We ran r2SCAN on LaIn3O6 [P2_1/c, #14] and found that its crystal density is 6.99 g cm⁻³ and its decomposition energy (negative if stable) is 20 meV/atom.
We ran r2SCAN+U+rVV10 on FeMoCl6 [P-31m, #162] and found that its magnetic moment is 0.00 μ_B/atom.
When CoMoTeO6 [P2_12_12, #18] is calculated with the RPA on the spins' coupling (on r2SCAN+U's orbitals), the RPA energy difference ΔE = E(AFM) − E(FM) is -10 meV per magnetic atom and the RPA superexchange coupling across one anion is -2.6 meV.
We ran TASK on IrAsP [P2_1/c, #14] and found that its calculated Eg^dir − Eg (TASK) is 0.57 eV.